First-principles data

[r2SCAN on r2SCAN+rVV10 geometries] dried amorphous SiO2, with strained, exposed Si and 1.4 free OH per nm², surface Si atom (bonded to 4 O, and to Co of the adsorbate; 1.5 Å below the adsorbate-free surface's top heavy atom) beside intact adsorbed CoCp(CO)2, coverage 0.69 per nm² (remark: one small patch, and a learned potential made the glass; the surface is metastable, as it has a lower form; at best metastable, as a reacted form is lower): Bader charge on Si in the ground state = 2.99 e, QTAIM charge of Si in the presence of the core hole, including the hole's charge = 2.81 e